Calculated properties

Calculations on Mg4IrPtAl2 (P-6m2) with PET-OMat-S (machine-learned potential) yield a mean atomic volume of 17.9 A^3/atom.

Calculations on WV₆Si (No. 200) with GGA-PBEsol yield a mean atomic volume of 13.2 A^3/atom.